Computed values

Mg16MnAl12 (space group Cm) | r²SCAN | Mn 3d projected DOS at the Fermi level (states/eV per Mn atom) 0.69 | Al 3p projected DOS at the Fermi level (states/eV per Al atom) 0.28
Au$_5$Cu$_2$La$_5$ (space group C2/m, no. 12) | r²SCAN | La 5d projected DOS at the Fermi level (states/eV per La atom) 0.93 | La 4f projected DOS at the Fermi level (states/eV per La atom) 0.11 | Cu 3d projected DOS at the Fermi level (states/eV per Cu atom) 0.050 | Au 5d projected DOS at the Fermi level (states/eV per Au atom) 0.058
In$_4$Mg$_7$Ca$_3$ (space group C2/m, no. 12) | r²SCAN | Ca 3d projected DOS at the Fermi level (states/eV per Ca atom) 0.47 | In 5s projected DOS at the Fermi level (states/eV per In atom) 0.022 | In 5p projected DOS at the Fermi level (states/eV per In atom) 0.73
SnY$_3$N$_2$ (space group P6$_3$/mmc, no. 194) | r²SCAN | Y 4d projected DOS at the Fermi level (states/eV per Y atom) 0.30 | Sn 5s projected DOS at the Fermi level (states/eV per Sn atom) 0.017 | Sn 5p projected DOS at the Fermi level (states/eV per Sn atom) 0.19 | N 2p projected DOS at the Fermi level (states/eV per N atom) 0.017
BaSr2Zn3 (space group P4/mmm) | r²SCAN | Ba 5d projected DOS at the Fermi level (states/eV per Ba atom) 0.88 | Sr 4d projected DOS at the Fermi level (states/eV per Sr atom) 0.76 | Zn 3d projected DOS at the Fermi level (states/eV per Zn atom) 0.005
Hf4CP2N (space group P-3m1) | r²SCAN | Hf 5d projected DOS at the Fermi level (states/eV per Hf atom) 0.54 | C 2p projected DOS at the Fermi level (states/eV per C atom) 0.079 | P 3p projected DOS at the Fermi level (states/eV per P atom) 0.098 | N 2p projected DOS at the Fermi level (states/eV per N atom) 0.043
Cu$_5$Pd$_2$Rh (space group I4/mmm, no. 139) | r²SCAN | Rh 4d projected DOS at the Fermi level (states/eV per Rh atom) 1.77 | Pd 4d projected DOS at the Fermi level (states/eV per Pd atom) 0.41 | Cu 3d projected DOS at the Fermi level (states/eV per Cu atom) 0.30
Zn$_3$Ir$_2$Mg$_2$ (space group C2/m, no. 12) | r²SCAN | Ir 5d projected DOS at the Fermi level (states/eV per Ir atom) 0.25 | Zn 3d projected DOS at the Fermi level (states/eV per Zn atom) 0.008
Ni3Cu2Zn4 (space group C2/m) | r²SCAN | Ni 3d projected DOS at the Fermi level (states/eV per Ni atom) 0.62 | Cu 3d projected DOS at the Fermi level (states/eV per Cu atom) 0.088 | Zn 3d projected DOS at the Fermi level (states/eV per Zn atom) 0.010
RhCu$_2$SeS$_2$ (space group C2/m, no. 12) | r²SCAN | Cu 3d projected DOS at the Fermi level (states/eV per Cu atom) 0.46 | Rh 4d projected DOS at the Fermi level (states/eV per Rh atom) 0.59 | Se 4p projected DOS at the Fermi level (states/eV per Se atom) 0.34 | S 3p projected DOS at the Fermi level (states/eV per S atom) 0.80
Ta$_2$Ti$_4$C$_3$P$_3$ (space group C2/c, no. 15) | r²SCAN | Ti 3d projected DOS at the Fermi level (states/eV per Ti atom) 0.52 | Ta 5d projected DOS at the Fermi level (states/eV per Ta atom) 0.39 | C 2p projected DOS at the Fermi level (states/eV per C atom) 0.059 | P 3p projected DOS at the Fermi level (states/eV per P atom) 0.11
Sn$_4$Pd$_2$Rh (space group R-3m, no. 166) | r²SCAN | Rh 4d projected DOS at the Fermi level (states/eV per Rh atom) 0.43 | Pd 4d projected DOS at the Fermi level (states/eV per Pd atom) 0.18 | Sn 5s projected DOS at the Fermi level (states/eV per Sn atom) 0.057 | Sn 5p projected DOS at the Fermi level (states/eV per Sn atom) 0.30
Pt$_9$Mg$_2$Ge (space group P4/mmm, no. 123) | r²SCAN | Pt 5d projected DOS at the Fermi level (states/eV per Pt atom) 0.81 | Ge 4s projected DOS at the Fermi level (states/eV per Ge atom) 0.020 | Ge 4p projected DOS at the Fermi level (states/eV per Ge atom) 0.15
CuSrSi$_2$ (space group Pnma, no. 62) | r²SCAN | Sr 4d projected DOS at the Fermi level (states/eV per Sr atom) 0.35 | Cu 3d projected DOS at the Fermi level (states/eV per Cu atom) 0.13 | Si 3p projected DOS at the Fermi level (states/eV per Si atom) 0.30
Sn$_4$Pd$_3$NiLa$_2$ (space group P-4m2, no. 115) | r²SCAN | La 5d projected DOS at the Fermi level (states/eV per La atom) 0.84 | La 4f projected DOS at the Fermi level (states/eV per La atom) 0.097 | Ni 3d projected DOS at the Fermi level (states/eV per Ni atom) 0.85 | Pd 4d projected DOS at the Fermi level (states/eV per Pd atom) 0.24 | Sn 5s projected DOS at the Fermi level (states/eV per Sn atom) 0.052 | Sn 5p projected DOS at the Fermi level (states/eV per Sn atom) 0.44
GaCa$_5$ (space group P4/mmm, no. 123) | r²SCAN | Ca 3d projected DOS at the Fermi level (states/eV per Ca atom) 0.63 | Ga 4s projected DOS at the Fermi level (states/eV per Ga atom) 0.057 | Ga 4p projected DOS at the Fermi level (states/eV per Ga atom) 0.60
AlCd$_3$Sc$_4$ (space group P4/mmm, no. 123) | r²SCAN | Sc 3d projected DOS at the Fermi level (states/eV per Sc atom) 1.22 | Cd 4d projected DOS at the Fermi level (states/eV per Cd atom) 0.025 | Al 3p projected DOS at the Fermi level (states/eV per Al atom) 0.19
Pu2ClF4 (space group R-3m) | r2SCAN+U | Pu 6d projected DOS at the Fermi level (states/eV per Pu atom) 0.045 | Pu 5f projected DOS at the Fermi level (states/eV per Pu atom) 3.53 | Cl 3p projected DOS at the Fermi level (states/eV per Cl atom) 0.024 | F 2p projected DOS at the Fermi level (states/eV per F atom) 0.024
AlMn$_5$Zr$_2$B$_2$ (space group P4/mbm, no. 127) | r²SCAN | Zr 4d projected DOS at the Fermi level (states/eV per Zr atom) 0.50 | Mn 3d projected DOS at the Fermi level (states/eV per Mn atom) 0.69 | Al 3p projected DOS at the Fermi level (states/eV per Al atom) 0.087 | B 2p projected DOS at the Fermi level (states/eV per B atom) 0.088
Sn$_4$Pd$_3$Rh (space group Pm, no. 6) | r²SCAN | Rh 4d projected DOS at the Fermi level (states/eV per Rh atom) 0.36 | Pd 4d projected DOS at the Fermi level (states/eV per Pd atom) 0.14 | Sn 5s projected DOS at the Fermi level (states/eV per Sn atom) 0.057 | Sn 5p projected DOS at the Fermi level (states/eV per Sn atom) 0.23
Ac$_3$As$_2$Se (space group Immm, no. 71) | r2SCAN+rVV10 | Ac 6d projected DOS at the Fermi level (states/eV per Ac atom) 0.44 | Ac 5f projected DOS at the Fermi level (states/eV per Ac atom) 0.061 | As 4s projected DOS at the Fermi level (states/eV per As atom) 0.001 | As 4p projected DOS at the Fermi level (states/eV per As atom) 0.060 | Se 4p projected DOS at the Fermi level (states/eV per Se atom) 0.036
Zn$_3$RuSr (space group Pm-3m, no. 221) | r²SCAN | Sr 4d projected DOS at the Fermi level (states/eV per Sr atom) 0.43 | Ru 4d projected DOS at the Fermi level (states/eV per Ru atom) 0.38 | Zn 3d projected DOS at the Fermi level (states/eV per Zn atom) 0.012
Zr4Fe3Rh (space group Pmmm) | r²SCAN | Zr 4d projected DOS at the Fermi level (states/eV per Zr atom) 0.44 | Fe 3d projected DOS at the Fermi level (states/eV per Fe atom) 1.00 | Rh 4d projected DOS at the Fermi level (states/eV per Rh atom) 0.35
NiRhP (space group P-62m) | r²SCAN | Ni 3d projected DOS at the Fermi level (states/eV per Ni atom) 0.30 | Rh 4d projected DOS at the Fermi level (states/eV per Rh atom) 0.61 | P 3p projected DOS at the Fermi level (states/eV per P atom) 0.23